Compound & Symmetry & Case & Theory & Electronic DOS in a window of about ±0.4 eV centered on the Fermi energy [states/eV per atom] \\
\hline
molybdenum diphosphide & #36 & silver at the molybdenum position, 8.33% Ag & HSE06 & 0.119 \\